Calculated properties

Crystal & Space group & Case & Functional & Remark & Result \\
\hline
α-cristobalite SiO2(101) slab with single (Q3) silanols at a coverage of 4.9 nm⁻² & - & N atom (in CHNO; bonded to H and C, and to Si of the surface) of reacted HNCO (turned into CH2NO2 (with OH from the slab, on Si)), at a coverage of 0.61/nm² & r2SCAN on r2SCAN+rVV10 geometries & other products may be lower & ground-state QTAIM charge of N -1.59 e; Bader charge of N with the core hole (hole charge included) -1.37 e; adsorbate Bader electron gain in the core-hole state (overstates charge transfer) 0.29 \\
the gas-phase reaction InMe3(OH2) → InMe3 + H2O & - & - & a collision-limit estimate on ωB97M-V//PBE0-D3(BJ) & not checked against measurements; at the collision or kT/h limit & log10 of the upper limit to the high-pressure-limit rate constant (s⁻¹) at 400 °C 13.1 \\
cyclo-C(CH2CH3)(O)CHCHCHCHCH adsorption structure on Mo(110) & - & - & rev-vdW-DF2 & - & minimum adsorbate–surface O–Mo distance 2.11 Å; minimum adsorbate–surface C–Mo distance 2.20 Å; r_max(C–C), adsorbate-internal bonds 1.53 Å; d(C–O) in the adsorbate 1.50 Å \\
bare MgO (100) substrate & - & surface O atom (bonded to H and 5 Mg; donating an H bond to Br; 0.1 Å above the adsorbate-free surface's top heavy atom) beside reacted HBr (split into Br (on Mg) and H (on O)), at a coverage of 0.71/nm² & r2SCAN+rVV10 & other products may be lower & d(O–H) 1.01 Å; shortest O–Mg bond length 2.10 Å; d_max(O–Mg) 2.33 Å; H-to-acceptor separation in the H bond donated to bromine 2.06 Å \\
added Rh atom in a-Cu50Zr50 & - & largest-void insertion with ionic relaxation, mean of the per-site values & r2SCAN & not checked against measurements; a learned potential made the glass & insertion energy relative to bulk Rh -1.19 eV \\
a bilayer of H-WSTe (Te-W-S from the bottom) on MoSe2 sliding from AbA BcB to AbA CaC stacking & - & sites lettered from the bottom, anions in capitals, strained to a common lattice & LDA & not checked against measurements & a-axis lattice constant 3.272 Å; change in electrostatic potential difference across the slab (vacuum above minus vacuum below) 98.7 mV; out-of-plane 2D switchable polarisation (magnitude of ΔP_z/2) 0.437 pC/m; barrier to interlayer sliding (initial stacking AbA CaC) 25.27 meV per unit cell; interlayer sliding barrier per unit area starting from the AbA CaC configuration 2.726 meV Å⁻²; sliding barrier (out of AbA BcB stacking) 12.73 meV per unit cell \\
hydroxylated monoclinic HfO2(-111), with 2.3 terminal OH and 2.3 bridging OH per nm² & - & surface Hf atom (bonded to 6 O, and to N of the adsorbate; 1.8 Å below the adsorbate-free surface's top heavy atom) beside intact adsorbed benzotriazole, coverage 0.76 per nm² & PBEsol ΔSCF on r2SCAN+rVV10 geometries & its lab check passed, but had no case like this; its calibration, in a metal, may not carry over; less sure for a transition metal in a compound & Hf 4f7/2 core-level binding energy (CLBE, from the surface's pre-adsorption vacuum level, aligned to one measured peak) 21.07 eV \\
gas-phase reaction Rh(C5Me5)(cod) + NH3 → Rh(NH2)(cod) + C5Me5H & - & cod: 1,5-cyclooctadiene & transition-state theory on ωB97M-V//PBE0-D3(BJ) & not checked against measurements; the saddle lies below the separated products; the barrier from the reactants' complex may be much higher & common logarithm of the pseudo-unimolecular rate constant in s⁻¹ at 200 °C with the co-reactant at 100 Pa -19.4; common logarithm of the pseudo-unimolecular rate constant in s⁻¹ at 300 °C with the co-reactant at 100 Pa -15.8; common logarithm of the pseudo-unimolecular rate constant in s⁻¹ at 400 °C with the co-reactant at 100 Pa -13.2 \\
monoclinic Ga2O3 & - & substitutional W impurity at the Ga site, Ga_oct site, charge state +3, n_def = 1 × 10²⁰ cm⁻³, scattering by free carriers not included & r2SCAN + T-matrix and Boltzmann transport & this method missed its lab check on dopants that give free carriers; the defect's scattering is probably a little low; the change in the bonds probably reaches beyond the atoms calculated & average rate of phonon scattering by defects at 1.5 THz from bond-stiffness changes alone 150 ns⁻¹; average rate of phonon scattering by defects at 2 THz from bond-stiffness changes alone 260 ns⁻¹; average rate of phonon scattering by defects at 3 THz from bond-stiffness changes alone 180 ns⁻¹; average rate of phonon scattering by defects at 4 THz from bond-stiffness changes alone 130 ns⁻¹; average rate of phonon scattering by defects at 6 THz from bond-stiffness changes alone 120 ns⁻¹ \\
amorphous In-Ga-Zn-O (In:Ga:Zn = 4:2:3) & - & Ga atom (bonded to 4 O; 3.25 Å from the defect) at an O vacancy (charge 0; the missing O was bonded to 1 In, 1 Ga and 2 Zn; nearest metals Ga at 1.7 Å, Zn at 1.9 Å, Zn at 2.0 Å, In at 2.9 Å and Ga at 3.2 Å) & r2SCAN & such values missed their lab check; a learned potential made the glass & ⁷¹Ga quadrupolar coupling constant C_Q 20.9 MHz; EFG asymmetry parameter η 0.84 \\
gas-phase dissociation Hf(NEt2)2 → Hf(NEt2) + NEt2 & - & - & B2GP-PLYP-D3(BJ)//ωB97X-D3(BJ) & not checked against measurements & energy required to break the bond at T = 0 K 3.91 eV \\
amorphous In-Zn oxide (In:Zn = 1:3) & - & O atom (of a hydroxyl; neighbours Zn at 1.96 Å (which has 4 O), Zn at 2.06 Å (4 O), In at 2.27 Å (6 O); H at 1.007 Å; 1.01 Å from the defect) at interstitial H (charge -1; as a hydroxyl; nearest metals In at 2.3 Å, Zn at 2.4 Å, Zn at 2.6 Å, In at 2.7 Å and Zn at 2.7 Å) & r2SCAN & not checked against measurements; a learned potential made the glass; it may ionize in a larger cell; metals trap two of the electrons, and in HSE06 such forms are almost never as stable as charge +1; without the cell's charged background, about 0.2 eV higher per unit of positive charge; with the core hole its sign may differ & initial-state O 1s binding energy relative to the average for oxygen in the defect-free film 1.14 eV; initial-state ΔBE(O 1s) vs. the same atom without the defect 1.68 eV \\
single gas-phase pair of neutral Al and Pb atoms & - & lowest-energy electronic solution found, vs. two non-interacting atoms & scalar-relativistic LDA & not checked against measurements & E_int at R = 0.6 Å 886.0 eV; E_int at R = 0.7 Å 533.9 eV; E_int at R = 0.8 Å 333.9 eV; E_int at R = 0.9 Å 209.3 eV \\
InGaZnO4 quenched into the amorphous state at 270 K ps⁻¹ & - & Ga atom (bonded to 4 O; 2.28 Å from the defect) at interstitial H (charge -1; as H on metal; nearest metals Ga at 1.6 Å, Ga at 2.3 Å, In at 2.5 Å, Ga at 3.0 Å and Ga at 3.2 Å) & LAK on r2SCAN geometries & such values missed their lab check; a learned potential made the glass; usually not the lowest form at this charge & ⁷¹Ga quadrupolar coupling constant C_Q 24.3 MHz \\
EtCOOH adsorbed on Si(100)-(2×1), with one H on each dimer atom & - & coverage 0.85 per nm², intact & r2SCAN+rVV10 & at best metastable, as a reacted form is lower in r2SCAN+rVV10 & closest nonbonded H···H contact between adsorbate and surface 2.11 Å; largest change in C-O bond length on adsorption -0.010 Å \\
single gas-phase pair of neutral C and V atoms & - & vs. E_cm, classical scattering on the repulsive part of V(r), lowest state found & scalar-relativistic LDA & not checked against measurements & σ_m at 100 eV 1.82 Å²; σ_m at 300 eV 1.07 Å²; σ_m at 1000 eV 0.476 Å²; σ_m at 3000 eV 0.191 Å² \\
cubic Cu & No. 225 & under (111)[-1-12] shear, all other stress components relaxed & r2SCAN & not checked against measurements; in r2SCAN an instability sets in before the peak & engineering shear strain γ_m corresponding to the stress maximum 28 % \\
gaseous PtI3⁺ & - & triplet, rearranged, cation of: platinum triiodide & ωB97M-V//ωB97X-D3(BJ) & the singlet is spin-contaminated, so the true gap is probably about twice this; a ground state's spin is unsure & S–T gap E_singlet − E_triplet (without ZPVE) 0.03 eV \\
free-standing Hf0.5Zr0.5O2 slab (parent phase: tetragonal P42/nmc, orientation: (101), cation layers: 6) & - & indexing cell: 3.6 × 3.6 × 5.2 Å, cation order: alternating Hf/Zr planes, surface cell: 1×2, adsorbates: none & one-shot HSE06 on r2SCAN+rVV10 orbitals and geometries & not checked against measurements & surface energy γ (mean of both faces) 1.1 J/m²; energy with respect to the bulk monoclinic (P21/c) phase 393.3 meV per cation; E(parent bulk) − E(monoclinic P21/c bulk) 125.9 meV per cation \\
surface reaction SiF2I2_ads → SiF2I_ads + I_ads on CoSi(100), Co/Si termination & - & - & rev-vdW-DF2 & - & d_TS(Si-I), breaking bond 2.55 Å; magnitude of the TS imaginary frequency with the slab atoms held fixed 58 cm-1; net QTAIM charge on the adsorbate in the transition state 0.00 e; ΔZPE‡ (forward) -0.01 eV \\
gas-phase electron-impact dissociative ionization Co(O)H + e⁻ → O⁺ + CoH + 2e⁻ & - & - & CCSD(T)//ωB97X-D3(BJ) & not checked against measurements; some of this molecule's thresholds have a large triples correction; spin-contaminated & 0 K thermochemical threshold energy 17.78 eV \\
cubic In2O3 & - & substitutional Li impurity at the In site, charge -1, spin 1/2, on the In site with 6 O at a mean 2.19 Å, about C1 symmetry, nucleus: O with 1 Li at 2.09 Å and 3 In at 2.15 to 2.18 Å, 2.92 Å from the atom with the most spin & HSE06 & this charge is never the stable one & spin-up minus spin-down p occupation in the atom's PAW sphere 0.032 electrons \\
a 5-layer stack of WSe2 in AbA CaC AbA CaC AcA stacking & - & sites lettered from the bottom, anions in capitals & r2SCAN+rVV10 & not checked against measurements & VBM at Γ relative to the vacuum level above -5.043 eV; layer 1 character of the valence-band maximum (bottom layer = 1) 6 %; layer 2 character of the valence-band maximum (bottom layer = 1) 26 %; layer 3 character of the valence-band maximum (bottom layer = 1) 41 %; layer 4 character of the valence-band maximum (bottom layer = 1) 23 %; layer 5 character of the valence-band maximum (bottom layer = 1) 4 % \\
monoclinic (P21/c) ZrO2 with Ba on 3.12% of the cation sites and compensating vacancies on 1.56% of the O sites & - & clamped to the polar phase's (001) plane at +1% biaxial strain, in its own lowest orientation, one quasi-random Zr31BaO63 cell & LDA & not checked against measurements & average clamped static dielectric constant 20.4; out-of-plane static permittivity at fixed strain, long axis along the film normal and twofold axis in plane 16.9; direction-averaged optical permittivity 5.30; lowest principal clamped static permittivity ε^S 16.6; intermediate principal value of the clamped static dielectric tensor 22.1; ε_max^S (static, largest principal value) 22.5 \\